Q: What does PBEsol give for Ti substituting for Si at the metastable form of the coincidence interface of C54 TiSi2(001) with N-terminated wurtzite AlN(000-1) (one antisite atom per 0.79 nm², matched at 4:9 surface cells, rotated by 0.1°, AlN strained by 2.5% and 1.9%, with a the shortest axis and c the longest) (remark: the same calculation in r2SCAN missed its lab check; an idealized interface, with no sites tried inside the AlN; the clean interface may be only metastable; the fracture surfaces are metastable; the conductor would break within itself first)?
A: The Rice–Wang cohesion change ΔW_sep per antisite atom on the TiSi2 fracture surface (negative means embrittling, positive means strengthening) is 0.49 eV.

Q: What does r2SCAN on HSE06 geometries give for interstitial W in monoclinic HfO2 (P21/c) (charge +3, spin 1/2, about C1 symmetry, nucleus: Hf with 7 O at 2.07 to 2.21 Å, 2.85 Å from the atom with the most spin) (remark: hardly checked against measurements for such a metal; the isotropic part lacks core polarization)?
A: The isotropic hyperfine coupling constant of ¹⁷⁷Hf is -2.97 MHz and the axial hyperfine constant b of hafnium-177 with A∥ = a + 2b is 4.19 MHz.

Q: What does r2SCAN give for an O atom (bonded to 2 In and 1 Ga; to 3 In and 1 Ga without the defect; 3.08 Å from the defect) at an O vacancy (charge +2; the missing O was bonded to 3 In and 1 Zn; nearest metals In at 2.1 Å, Zn at 2.2 Å, In at 2.4 Å, In at 2.9 Å and Ga at 3.0 Å) in amorphous InGaZnO4 (remark: such values missed their lab check; a learned potential made the glass)?
A: The ¹⁷O quadrupole coupling constant (C_Q) is 3.96 MHz and the EFG asymmetry parameter η is 0.65.

Task: estimate the ωB97X-D3(BJ) result for gaseous ZnEt(nPr) (name: ethyl(propyl)zinc).
Answer: vibrational zero-point energy 4.304 eV

Q: What does r2SCAN on HSE06 geometries give for Sb on Si's site next to interstitial Si in diamond cubic Si (Fd-3m) (charge 0, spin 1/2, about Cs symmetry, nucleus: Si with 4 Si at 2.29 to 2.44 Å, part of the defect, 3.05 Å from the atom with the most spin) (remark: the isotropic part lacks core polarization)?
A: The ²⁹Si isotropic hf coupling (Axx + Ayy + Azz)/3 is -16.5 MHz and the axial spin-dipolar term b of the ²⁹Si A-tensor (A∥ = a_iso + 2b) is -8.44 MHz.

Q: What does HSE06 (partly with r2SCAN force constants) + T-matrix and Boltzmann transport give for Sn on Si's site in 4H-SiC (P63mc) (4H polytype, hexagonal (h) Si site, neutral, 1e20 defects/cm³) (remark: the same calculation in r2SCAN missed its lab check; from a small supercell, whose images affect the defect strongly)?
A: The lattice thermal conductivity perpendicular to the c axis at 300 K is 183 W m-1 K-1 and the c-axis lattice thermal conductivity κL at 300 K is 159 W m-1 K-1.

Task: estimate the r2SCAN-D4//ωB97X-D3(BJ) result for gaseous SiClBr3 (name: tribromochlorosilane) (remark: this method's mean absolute error is over its lab check's limit).
Answer: vertical ionisation energy (VIE) 10.20 eV

Q: What does HISS give for oxygen vacancy in amorphous Ga2O3 (180-atom cell, configuration 1, Fermi energy at the conduction band edge, ½O2 reference) (remark: a learned potential made the glass; not checked against measurements)?
A: The formation energy of the most favorable site in the +2 charge state is 4.68 eV and the formation energy of the most favorable site in the 0 charge state is 3.54 eV.

Task: estimate the LC-ωPBE-D3(BJ)/SMD//B3LYP-D4 with no outer waters and a literature proton hydration energy result for the reaction [Cu(NO3)(H2O)5]⁺ ⇌ [Cu(NO3)(OH)(H2O)3] + H2O + H⁺ in aqueous solution (ligand, in any protonation state: nitrate) (remark: the same calculation in ωB97M-V/SMD missed its lab check; the method's mean absolute error on like measurements is 4.1 log units).
Answer: acid ionization constant (pK_a) at 25 °C 4.9

Task: estimate the r2SCAN result for Ge (Fd-3m) (shear plane (110), shear direction [001], remaining stresses zero).
Answer: length of the most stretched Ge–Ge bond at 17.5% shear strain 2.596 Å, length of the most stretched Ge–Ge bond at 21% shear strain 2.634 Å, length of the most stretched Ge–Ge bond at 24.5% shear strain 2.667 Å, length of the most stretched Ge–Ge bond at 28% shear strain 2.717 Å and length of the most stretched Ge–Ge bond at 31.5% shear strain 2.768 Å

Task: estimate the HSE06 result for O-vacancy defect near the interface of an amorphous Al2O3 film on amorphous InGaZnO4 (2-coordinated site (all Al) in amorphous Al2O3, 2.0 Å away from interface 2) (remark: one site in one model).
Answer: total spin magnetization in charge state +1 1 Bohr magnetons, minimum Al–Al distance across the vacancy (q = +1) 3.39 Å and largest atomic Hirshfeld spin population, on Al, charge state +1 0.36 Bohr magnetons

Task: estimate the r2SCAN+rVV10 result for N2 substituting for Se in freestanding monolayer 2H-MoSe2.
Answer: charge state with the lowest formation energy at midgap EF 0.00 e

Q: What does transition-state theory on optB88-vdW//r2SCAN+rVV10 (no better than guessing on published processes) give for the initial uptake of bis(ethylcyclopentadienyl)ruthenium after the inhibitor (dimethylamino)trimethylsilane (100 Pa; a full layer wherever it stays) on bare Ru(0001) versus 4H-SiC(0001), with one H on each top Si atom (precursor at 10 Pa) (remark: r2SCAN+rVV10 missed its lab check on sticking probabilities; first steps on ideal surfaces, not a film's selectivity; this approach missed its lab check on selectivity; uptake on H-terminated SiC is rough; uptake on Ru(0001) is rough)?
A: The log10 of the uptake rate on Ru(0001) over that on H-terminated SiC (150 °C) is 30.2, the log10 of the uptake rate on Ru(0001) over that on H-terminated SiC (250 °C) is 24.2 and the log10 of the uptake rate on Ru(0001) over that on H-terminated SiC (350 °C) is 20.1.

Task: estimate the LAK + Boltzmann transport with a constant mean free path result for YPt2Si2 (I4/mmm) (r2SCAN-relaxed structure) (remark: the same calculation in r2SCAN missed its lab check).
Answer: ordinary RH (B ∥ a, B → 0, 295 K) 1.67 ×10⁻¹⁰ m³/C, RH (ordinary, B → 0, B ∥ c, T = 295 K, negative if electron-like) -0.112 ×10⁻¹⁰ m³/C and orientation-averaged normal Hall coefficient at 295 K (low field, negative for n-type conduction) 1.08 ×10⁻¹⁰ m³/C

Q: What does LC-ωPBE-D3(BJ)/SMD//B3LYP-D4 give for the reaction of the F⁻ anion with GeH(OH)2–SiH3 (model compound for SiGe) that cleaves the Ge–Si linkage in water (3 additional explicit water molecules, 1 M etchant, associative mechanism) (remark: this method missed its lab check; the change with temperature is unreliable; ωB97M-V's barriers for Ge and SiGe are far above those from measured etch rates)?
A: The decadic logarithm of the Eyring–Polanyi rate per bond in s⁻¹ at 80 °C with etchant at 1 mol dm⁻³ is -10.9.

Q: What does r2SCAN + a Boltzmann size-effect model give for B2 PdAl (Pm-3m) (J ∥ [100] on (001), single crystal, Fuchs-Sondheimer-type diffuse surfaces with p = 0) (remark: not checked against measurements; its bulk resistivity comes from a calculation that missed its lab check)?
A: The electrical resistivity at T = 295 K for a square cross-section interconnect line with 5 nm width is 24.7 μΩ-cm, the electrical resistivity at T = 295 K for a square cross-section interconnect line with 10 nm width is 16.8 μΩ-cm and the electrical resistivity at T = 295 K for a square cross-section interconnect line with 20 nm width is 12.3 μΩ-cm.